Computed values

- Al2SiO5 in the amorphous state, reaction Al-O + H2O → Al-OH + H-O of one molecule with one Al-O bond, one typical bond, r = 1.81 Å, θ(Al–O–Al) = 110°/115° to it, nearest neighbors of attacked Al: 4 O, of leaving O: 3 Al: r²SCAN+rVV10 (remark: barely checked against measurements; a learned potential made the glass; other bonds change too; probably about 0.2 eV too low, to judge by coupled cluster on molecules; the search is unsure in glasses with a metal; includes the molecule's move from another atom, where it may react more easily; the attacked bond doesn't fully break) activation energy relative to the molecule's lowest-energy state next to the bond 2.12 eV
- Zn at the Σ5 (310)[001] symmetric tilt grain boundary in fcc Cu, substituting for Cu 2.7 Å from the boundary plane, one solute atom per 0.81 nm²: DFT (r2SCAN) (remark: this method missed its lab check) E_seg relative to a substitutional site in bulk Cu (negative if bound) -0.03 eV
- (Ca, F) co-doped rutile TiO2 with 1 Ca replacing Ti and 2 F replacing O in 8 formula units, lowest in energy of the arrangements tried, cell shape and volume relaxed, space group P1: r²SCAN+rVV10 (remark: not checked against measurements) normalised weight w_O at the valence band edge 0.96, Ti character of the CBM 0.94, O character of the CBM 0.05
- fluorinated rutile SnO2(110), with 9.3 F per nm², reaction Sn* + 4 F* + HCOOH(g) → Sn vacancy + SnF3(HCOO)(g) + HF(g) at a top Sn atom (originally bonded to 5 O and 1 F), 1.29 nm² cell: HSE06-D3(BJ)//r²SCAN+rVV10 (remark: r2SCAN+rVV10 missed its lab check on which materials etch; sensitive to the slab's thickness) overall energy of reaction per atom etched 5.56 eV
- surface-hydroxylated m-ZrO2(-111) (4.5 OH_br/nm²), surface O atom (bonded to 2 H and Zr; donating 2 H bonds to O; 0.6 Å above the adsorbate-free surface's top heavy atom) beside reacted HCOOH (split into CHO2 (on Zr) and H (on O)), adsorption density 0.75 nm⁻²: r²SCAN+rVV10 (remark: other products may be lower) bond length d(O-H) 0.98 Å, bond length d(O-Zr) 2.34 Å, shortest H···O distance as hydrogen-bond donor 1.83 Å
- Si(111) with every top Si atom bearing a single F, etch step (*Si)SiF3 + *Si-F → *Si + *Si + SiF4(g) (SiF4 leaving, with a neighbour's F; once the site has reacted with 2 F2), 1.15 nm² supercell: transition-state theory on HSE06-D3(BJ)//r²SCAN+rVV10 (remark: r2SCAN+rVV10 missed its lab check on barriers; an adsorbed atom starts beneath the surface) log10[k(25 °C)/s⁻¹] for crossing the barrier -3.8, log10[k(250 °C)/s⁻¹] for crossing the barrier 3.6, log10[k(600 °C)/s⁻¹] for crossing the barrier 7.5
- Pca2_1 HfO2 (011) slab in vacuum (8 cation layers), clean slab at -3% equibiaxial strain, polar axis along [001]: r²SCAN+rVV10 (remark: not checked against measurements; it may have no barrier to the lower form; only metastable) vacuum level offset ΔE_vac (positive polar face minus negative polar face) -1.51 eV
- CH3CCH2* → CH3CCH* + H* on Co/Si-terminated CoSi(100): optB88-vdW//rev-vdW-DF2 (remark: not checked against measurements) reaction energy E_rxn, non-interacting separate adsorbates 0.72 eV
- rutile TiO2, (101) film, in-plane strain 25% of that for full clamping to WO2, space group P1: HSE06 on r²SCAN+rVV10 geometries (remark: not checked against measurements; its symmetry isn't settled) calculated bandgap 3.42 eV
- gaseous ZrHF3, name: trifluorohydridozirconium: r²SCAN-D4//ωB97X-D3(BJ) (remark: not checked against measurements) IP_vert 11.42 eV, IP_ad 10.55 eV, adiabatic electron affinity 0.56 eV, E(neutral) − E(anion) at the anion's equilibrium geometry 1.47 eV
- O vacancy near the interface of amorphous HfO2 on monolayer WS2, 3.2 Å into the amorphous HfO2 from interface 1, total charge +1, reaction: H in the O vacancy → the vacancy + H on a nearby anion: HSE06+D3(BJ) (remark: one path at one site in one model; not checked against measurements) forward activation energy 2.43 eV
- amorphous SiO_x network with stoichiometry x = 1.5 (represented by Si44O66), reaction Si-O + H2O → Si-OH + H-O of one molecule with one Si-O bond, a single typical 1.63 Å bond between the attacked Si (bound to 4 O) and the leaving O (bound to 2 Si, bond angle 156°): rev-vdW-DF2 on r²SCAN+rVV10 geometries (remark: barely checked against measurements; the glass is a bond-switching model; probably about 0.2 eV too low, to judge by coupled cluster on molecules) transition state energy E_TS (referenced to the free gas and pristine glass) 1.28 eV, activation energy relative to the molecule's lowest-energy state next to the bond 1.64 eV
- Cl⁻ + C channel in DEA to gaseous CCl: B2GP-PLYP-D3(BJ)//ωB97X-D3(BJ) (remark: not checked against measurements) thermodynamic threshold energy at 0 K 0.52 eV
- product complex of the gas-phase protolysis Rh(CH2CHCH2)3 + (CH3)3CNH2 → Rh((CH3)3CNH)(CH2CHCH2)2 + CH3CHCH2, singlet spin state: ωB97X-D3(BJ) hydrogen–carbon distance for the bond that the reaction forms 1.10 Å, Mayer bond order (MBO) of the H–C bond created during the reaction 0.96
- Zr2Al (space group I4/mcm): RPBE + Boltzmann transport (remark: the same calculation in r2SCAN missed its lab check; the mean free path is too short for Boltzmann transport to be reliable) phonon-limited electrical resistivity along a at 295 K 60.4 uOhm cm, phonon-limited electrical resistivity along c at 295 K 35.9 uOhm cm, orientationally averaged phonon-limited resistivity at 295 K 49.2 uOhm cm
- wurtzite AlN(0001) film sandwiched between two Cu(110) electrodes under short-circuit boundary conditions, single-domain film of 8 cation layers, abrupt interfaces, fcc-Cu coherently strained to the film: HSE06 band edges on the r²SCAN+rVV10 line-up (remark: this method missed its lab check) electron Schottky barrier height with polarization pointing away from the interface 3.86 eV, electron Schottky barrier height with polarization pointing toward the interface 2.67 eV, Φ_p (P pointing away from the interface) 1.78 eV, φ_Bp at the interface where P points from the film into the electrode 2.97 eV
- Cl at the Σ7 (21-30)[0001] symmetric tilt grain boundary in hcp Ru, substituting on the most compressed Ru site, one solute atom per 0.61 nm²: DFT (r2SCAN) (remark: this method missed its lab check; the solute relaxes over 1 Å off that site) E_seg relative to a substitutional site in bulk Ru (negative if bound) -2.15 eV
- dissociation of adsorbed CH2NH into adsorbed CH2 and NH on Ni/Si-terminated NiSi(010) (lattice parameters b < a < c): harmonic transition-state theory on optB88-vdW//rev-vdW-DF2 (remark: the same calculation in rev-vdW-DF2 missed its lab check on barriers) log10 k_f(200 °C) in s⁻¹ -3.0, log10 k_f(300 °C) in s⁻¹ -0.1, log10 k_f(400 °C) in s⁻¹ 2.0, base-10 logarithm of the per-site reverse rate constant in s⁻¹ at 300 °C and unit coverages -6.2, log10 of the reactive sticking probability at 300 °C 0.0
- adsorbed CH3CC on silicon-terminated MoSi2(10-11) (hexagonal polymorph): RPBE//rev-vdW-DF2 (remark: the same calculation in rev-vdW-DF2 missed its lab check) formation energy ΔE_f with respect to gaseous CH4 and H2 4.00 eV
- alpha-quartz SiO2 (space group P3221), B on Si's site next to Sn on Si's site, charge 0, spin 1/2, about C1 symmetry, nucleus: Si with 4 O at 1.60 to 1.65 Å, 3.11 Å from the atom with the most spin: PBEsol on HSE06 geometries ∫(ρ↑ − ρ↓) dV over the atom's Voronoi cell 0.000 electrons
- amorphous porous organosilicate (SiCOH) with a 2:3 molar ratio of methyl groups to silicon (Si27C18O45H54 structural model), reaction Si-CH3 + H2O → Si-OH + CH4 of one molecule with one Si-CH3 bond, a single typical 1.84 Å bond between the attacked Si (bound to 3 O, 1 C) and the leaving C (bound to 3 H, 1 Si, angles to the bond 110°, 111°, 111°): r²SCAN on r²SCAN+rVV10 geometries (remark: barely checked against measurements; the glass is a bond-switching model; probably about 0.2 eV too low, to judge by coupled cluster on molecules) transition state energy E_TS (referenced to the free gas and pristine glass) 1.93 eV, activation energy relative to the molecule's lowest-energy state next to the bond 2.28 eV
- dissociation of surface-bound cyclo[C(CH2CH3)(SiI2)CHCHCHCH] into cyclo[C(CH2CH3)(SiI)CHCHCHCH]* and I* on NiSi2(111) terminated by Si: optB88-vdW//rev-vdW-DF2 (remark: the same calculation in rev-vdW-DF2 missed its lab check) intrinsic activation energy of the surface step, from the adsorbed reactant 0.45 eV
- YNiIn (space group P-62m), geometry optimized at the r²SCAN level: r²SCAN + Boltzmann transport with a constant relaxation time (remark: this method missed its lab check on Hall coefficients for a constant mean free path; so anisotropic that a polycrystal's value can lie far from the mean) ordinary R_H at 295 K (H ∥ a, low-field limit, negative if electron-like) 1.76 ×10⁻¹⁰ m³/C, low-field ordinary Hall coefficient R_H at 295 K for B ∥ c 10.0 ×10⁻¹⁰ m³/C, ordinary Hall coefficient R_0 in the weak-field limit at 295 K, averaged over directions (negative for electron-like carriers) 4.52 ×10⁻¹⁰ m³/C
- interstitial Y atom in amorphous hydrogenated silicon nitride, a-SiN:H, containing 20 at.% H, q = +1, ensemble mean over amorphous models, lowest-energy site in each: DFT (r2SCAN) (remark: this method missed its lab check; the glass is a bond-switching model) first-neighbour distance of the Y atom 2.27 Å
- gaseous MoO2Cl2, p = 10 Pa, p(N2) = 100 Pa: PBE0-D3(BJ) (remark: not checked against measurements) log10 of the monomeric fraction of all formula units in equilibrium at 100 °C 0.0, log10 of the monomeric fraction of all formula units in equilibrium at 200 °C 0.0, log10 of the monomeric fraction of all formula units in equilibrium at 300 °C 0.0, log10 of the monomeric fraction of all formula units in equilibrium at 400 °C 0.0
- InGaZnO4 in the amorphous state, O atom (bonded to 1 In, 1 Ga and 1 Zn at 1.81 to 2.10 Å), defect-free, melt-quenched sample 7: LAK on r²SCAN geometries (remark: such values missed their lab check; a learned potential made the glass; the sign means little, as η is near 1) ¹⁷O C_Q -3.07 MHz
- gas-phase dissociation InMe(OH) → In(OH) + CH3: ωB97M-V//ωB97X-D3(BJ) (remark: not checked against measurements) energy required to break the bond at T = 0 K 0.66 eV
- clean W(110), reaction Mo(NtBu)2(NMe2)2 → Mo(NtBu)2(NMe2)* + NMe2* (Mo(NtBu)2(NMe2)2 = bis(tert-butylimido)bis(dimethylamido)molybdenum) at a full inhibitor layer of pyridine (bound by pyridine → C5H4N* + ½ H2; 4.7 per nm²), 1.48 nm² surface unit cell, gas-phase pressure of 10 Pa: transition-state theory on rev-vdW-DF2//r²SCAN+rVV10 (remark: not checked against measurements; a structure isn't fully relaxed; from a constrained structure, not a true saddle; the final products' energy is unknown; with estimated vibrations) log10 of the net rate per site in s⁻¹ at 150 °C, ignoring competing reactions -86.5, log10 of the net rate per site in s⁻¹ at 250 °C, ignoring competing reactions -71.2, log10 of the net rate per site in s⁻¹ at 350 °C, ignoring competing reactions -60.8
- reaction Fe(CO)2(NO)(g) + e⁻ → Fe(CO)2(g) + NO⁻(g): PBE0-D3(BJ)//ωB97X-D3(BJ) (remark: not checked against measurements; the double hybrid and the other functionals disagree) thermodynamic threshold energy at 0 K 2.02 eV
- gas-phase dissociation CuCl(py)⁺ → CuCl + pyridine⁺, py: pyridine: ωB97M-V//ωB97X-D3(BJ) (remark: not checked against measurements; the double hybrid and the other functionals disagree) energy of dissociation at 0 K 2.51 eV
- 4H-SiC (space group P63mc), interstitial N, net spin 1 μB at charge 0 and 0 μB at charge -1, in a metastable form at charge 0: HSE06 + one-dimensional multiphonon theory (remark: the carrier changes its orbital on the way; other routes probably dominate; depends on where the coupling is taken; such values missed their lab check badly, and real capture can be far faster) direct MPE hole capture cross section at 300 K (initial charge -1) 1.5e-17 cm², direct MPE hole capture cross section at 150 K (initial charge -1) 2.2e-17 cm², direct MPE hole capture cross section at 450 K (initial charge -1) 1.7e-17 cm², direct multiphonon rate coefficient for hole capture at T = 300 K into the defect with initial charge q = -1 1.4e-10 cm³/s, E_a(σ_p) near 300 K, q = -1 before capture 0.00 eV
- adsorbed CH3 on the (111) surface of rhodium, supercell area of 1.01 nm²: rev-vdW-DF2 (remark: at best metastable in rev-vdW-DF2; a forced packing, past saturation) average adsorption energy per adsorbate at a coverage of 12.9 nm⁻² (negative if bound) -1.09 eV